Calculated properties

Crystal; Space group; Theory; Remark; Energy of formation [eV/atom]
cadmium hexafluorozirconate; P-31c; SevenNet-l3i5 (machine-learned potential); -; -3.18
Ni4MnSc; F-43m; SevenNet-0 (machine-learned potential); -; -0.32
Rh3Cr2; I4/mmm; r2SCAN meta-GGA; doubtful: a missing or small moment may come from starting with too little spin, or none; 0.06
Ga4N3F3; Cm; WC; -; -1.33
Cu3Rh2Mo3; R32; RPA@r2SCAN; -; 0.18
Pb3BaS4; Cmmm; optB88-vdW; doubtful: it includes the strain energy of another functional's geometry; -1.13
Hf3PN; Cmcm; HSE06 hybrid DFT; -; -1.43
Al3TeSe2; C2/m; DFT-LDA; doubtful: it includes the strain energy of another functional's geometry; -0.56